Computed values

AM05 predicts that ZrN (P63/mmc) (+1% uniaxial strain along [0001]) (remark: doubtful) has a mean Fermi velocity of 4.741 10⁵ m/s.